DFT results

With r2SCAN on HSE06 geometries, we obtain for the Be-P pair (Be_{Si}–P_{C}) in 4H-SiC in #186 (4H polytype, charge 0, spin 1/2, on the hexagonal site of Si and the quasi-cubic site of C, about C1 symmetry, nucleus: C with 1 Be at 1.85 Å and 3 Si at 1.86 to 1.88 Å, 2.91 Å from the atom with the most spin) a net spin on the atom (in its Voronoi cell) of 0.163 electrons.

Calculations on Ag replacing Si in zincblende SiGe (an ordered alloy, charge -2, spin 1/2, about C1 symmetry, nucleus: Si with 4 Ge at 2.39 to 2.41 Å, 6.06 Å from the atom with the most spin) with hybrid DFT (HSE06) yield a net spin on the atom (in its Voronoi cell) of 0.028 electrons, a net s spin on the atom (in its PAW sphere) of 0.002 electrons, a net p spin on the atom (in its PAW sphere) of 0.009 electrons and a net d spin on the atom (in its PAW sphere) of 0.001 electrons.

With PBEsol on HSE06 geometries, we obtain for Pt on Ga's site in zinc-blende GaAs in F-43m (charge 0, spin 3/2, about Td symmetry, nucleus: Pt with 4 As at 2.44 Å, part of the defect and with the most spin) (remark: the ground state is unsure) a net spin on the atom (in its Voronoi cell) of 0.809 electrons.

Calculations on the F-F pair (F_{O}–F_{O}) in cubic Y2O3 (charge -1, spin 1/2, about C1 symmetry, nucleus: Y with 6 O at 2.25 to 2.37 Å, 3.65 Å from the atom with the most spin) with DD-PBE0 on HSE06 geometries yield a net spin on the atom (in its Voronoi cell) of 0.132 electrons.

With PBEsol on HSE06 geometries, we obtain for the Si-vacancy pair (Si_{Ga}–V_{Ga}) in cubic GaP (charge +1, spin 3/2, about Cs symmetry, nucleus: P with 4 Ga at 2.36 to 2.37 Å, 6.7 Å from the atom with the most spin, mean of 2 alike) (remark: the ground state is unsure; not a gapped ground state in this method) a net spin on the atom (in its Voronoi cell) of 0.046 electrons.

With hybrid DFT (HSE06), we obtain for the Ti-vacancy pair (Ti_{Zr}–V_{O}) in monoclinic ZrO2 in #14 (charge 0, spin 1, on the O site with 3 Zr at a mean 2.09 Å, about C1 symmetry, nucleus: Zr with 6 O at 2.03 to 2.26 Å, 3.39 Å from the atom with the most spin) a net spin on the atom (in its Voronoi cell) of 0.198 electrons, a net s spin on the atom (in its PAW sphere) of 0.015 electrons, a net p spin on the atom (in its PAW sphere) of 0.004 electrons, a net d spin on the atom (in its PAW sphere) of 0.086 electrons and a net f spin on the atom (in its PAW sphere) of 0.001 electrons.

With DD-PBE0 on HSE06 geometries, we obtain for the F-N pair (F_{O}–N_{O}) in HfO2 in #29 (charge +1, spin 1/2, on the O site with 3 Hf at a mean 2.10 Å and the O site with 3 Hf at a mean 2.10 Å, about C1 symmetry, nucleus: Hf with 6 O at 2.03 to 2.28 Å and 1 N at 2.20 Å, 2.2 Å from the atom with the most spin) (remark: the electron may be partly the host's own) a net spin on the atom (in its Voronoi cell) of -0.006 electrons.

With PBEsol on HSE06 geometries, we obtain for the N-Cu pair (N_{O}–Cu_{i}) in sapphire (Al2O3) (charge -1, spin 1/2, about C1 symmetry, nucleus: Cu with 1 N at 1.93 Å, 3 O at 2.01 to 2.29 Å and 2 Al at 2.12 to 2.25 Å, part of the defect, 2.12 Å from the atom with the most spin) (remark: this charge is never the stable one) a net spin on the atom (in its Voronoi cell) of 0.205 electrons.

With r2SCAN on HSE06 geometries, we obtain for the Al-La pair (Al_{Si}–La_{Hf}) in zircon-type HfSiO4 (charge -1, spin 1/2, about C1 symmetry, nucleus: Si with 4 O at 1.62 to 1.64 Å, 2.95 Å from the atom with the most spin) a net spin on the atom (in its Voronoi cell) of -0.002 electrons.

With DD-PBE0 on HSE06 geometries, we obtain for As on Si's site next to Se on Si's site in diamond cubic Si in Fd-3m (charge 0, spin 1/2, about C3v symmetry, nucleus: Si with 4 Si at 2.36 Å, 4.46 Å from the atom with the most spin, mean of 3 alike) (remark: probably depends on the cell's size) a net spin on the atom (in its Voronoi cell) of 0.002 electrons.

Calculations on O on N's site next to Si on N's site in beta-Si3N4 in P63/m (charge -1, spin 1/2, on the N site with 3 Si at a mean 1.74 Å and the N site with 3 Si at a mean 1.74 Å, about C1 symmetry, nucleus: Si with 1 O at 1.66 Å, 2 N at 1.73 to 1.75 Å and 1 Si at 2.17 Å, 3.22 Å from the atom with the most spin) with DD-PBE0 on HSE06 geometries yield a net spin on the atom (in its Voronoi cell) of 0.017 electrons.

With PBEsol on HSE06 geometries, we obtain for the C-C pair (C_{O}–C_{O}) in HfZrO4 in #7 (polar orthorhombic phase, Hf and Zr in alternate (001) planes, charge +1, spin 1/2, on the O site with 2 Hf and 2 Zr at a mean 2.19 Å and the O site with 2 Hf and 2 Zr at a mean 2.19 Å, about C1 symmetry, nucleus: Zr with 6 O at 1.97 to 2.43 Å and 2 C at 2.28 to 2.32 Å, 2.28 Å from the atom with the most spin) (remark: this charge is never the stable one) a net spin on the atom (in its Voronoi cell) of 0.125 electrons.

Calculations on Zn on Sn's site in rutile SnO2 in P42/mnm (charge -1, spin 1/2, about Cs symmetry, nucleus: Sn with 6 O at 2.06 to 2.07 Å, 4.8 Å from the atom with the most spin, mean of 2 alike) with r2SCAN on HSE06 geometries yield a net spin on the atom (in its Voronoi cell) of 0.000 electrons.

With r2SCAN on HSE06 geometries, we obtain for the B-vacancy pair (B_{Al}–V_{N}) in w-AlN (charge +2, spin 1/2, about Cs symmetry, nucleus: Al with 4 N at 1.88 to 1.91 Å, 3.0 Å from the atom with the most spin, mean of 2 alike) a net spin on the atom (in its Voronoi cell) of 0.005 electrons.

With r2SCAN on HSE06 geometries, we obtain for antisite In on the P sublattice in zincblende InP (charge +2, spin 1, about C3v symmetry, nucleus: P with 4 In at 2.52 to 2.57 Å, 4.3 Å from the atom with the most spin, mean of 6 alike) (remark: the ground state is unsure) a net spin on the atom (in its Voronoi cell) of 0.064 electrons.

Calculations on Cr replacing Ti in anatase (TiO2) (charge +2, spin 1, about Cs symmetry, nucleus: Ti with 6 O at 1.86 to 2.02 Å, 3.0 Å from the atom with the most spin, mean of 2 alike) with r2SCAN on HSE06 geometries (remark: a lower, rearranged state exists; the ground state is unsure) yield a net spin on the atom (in its Voronoi cell) of 0.009 electrons.